First-principles data

We ran transition-state theory on ωB97M(2)//PBE0-D3(BJ) on the gas-phase reaction GaMe2(nPr) → GaHMe2 + propene (remark: not checked against measurements) and found that its log10 of the high-pressure rate constant in s⁻¹ (200 °C) is -3.2, its log10 of the high-pressure rate constant in s⁻¹ (300 °C) is -0.4 and its log10 of the high-pressure rate constant in s⁻¹ (400 °C) is 1.6.
When the gas-phase reaction Mo(O)HBr2 → MoOBr + HBr is calculated with transition-state theory on ωB97M(2)//PBE0-D3(BJ) (remark: not checked against measurements; the saddle lies below the separated products; the products need a change of spin), the log10 of the high-pressure rate constant in s⁻¹ (200 °C) is -11.0, the log10 of the high-pressure rate constant in s⁻¹ (300 °C) is -6.4 and the log10 of the high-pressure rate constant in s⁻¹ (400 °C) is -3.3.